First-principles data

With rev-vdW-DF2//r2SCAN+rVV10, we obtain for the reaction Ge2H6(g) + Cl* → GeH3* + GeH3Cl(g) (exchange with a surface group; the two bonds swap partners) at a surface Ge atom next to Ge on Cl-covered Si(001)-2×1 (2.36 nm² cell) (remark: not checked against measurements; includes a rearrangement after desorption) a ΔE_des of the gaseous product of -0.15 eV.

Calculations on H3PO4 attack on the phosphosilicate glass (PSG) model cluster Si(OH)3-OPO(OH)2 in water with rupture of the Si–O bond (1 M etchant, 3 more waters treated explicitly, associative channel, distinct from the lowest-lying path found) with LC-ωPBE-D3(BJ)/SMD//B3LYP-D4 (remark: this method missed its lab check) yield a ΔG‡(25 °C, largest rise from reactants or any earlier minimum) of 37.4 kJ/mol.

Calculations on gaseous AlCl(NCO)⁺ (singlet, cation of: chloro(isocyanato)aluminium) with ωB97X-D3(BJ) yield a distance between the aluminum and chlorine atoms of 1.994 Å, a distance between the aluminum and nitrogen atoms of 1.670 Å and an angle Cl-Al-N of 180 deg.

Calculations on Rh(CH2CHCCH2)(ads) → Rh(ads) + CH2CHCCH2(ads) on Rh(211) with r2SCAN+rVV10//rev-vdW-DF2 (remark: this method puts whole depositions too far uphill; the slab's lower magnetic state isn't used) yield a reaction energy with each species adsorbed separately of 0.20 eV.

Calculations on the exchange of a host Al atom with a neighboring Al vacancy in Ni5Al3 (Cmmm) (Al(4j) → equivalent Al site, jump distance 3.31 Å, fractional displacement (0.5, 0.06, 0), cell with a < b) with RPBE (remark: not checked against measurements) yield a saddle-point energy relative to the initial state of 2.42 eV.

Calculations on initially bare Cu(100), after adsorbing 1.0 Br per nm² (1.01 nm² cell) with r2SCAN+rVV10 yield a number of severed backbonds in the slab cell of 0.0.

Calculations on TiPt8 (I4/mmm) (relaxed using the r2SCAN functional) with r2SCAN with spin–orbit coupling + Boltzmann transport with a constant mean free path (remark: the same calculation in r2SCAN missed its lab check; the mean Hall coefficient's sign depends on the scattering that is assumed) yield an ordinary RH at 295 K (H ∥ a, low-field limit, negative if electron-like) of 0.046 ×10⁻¹⁰ m³/C, a low-field ordinary RH (295 K, H ∥ c) of -0.495 ×10⁻¹⁰ m³/C and a direction-averaged ordinary low-field Hall coefficient RH at 295 K (negative for electrons) of -0.134 ×10⁻¹⁰ m³/C.

Calculations on C (Fd-3m) (shear plane (111), shear direction [1-10], remaining stresses zero) with r2SCAN (remark: not checked against measurements) yield a γ_eng at τ_peak of 29 %.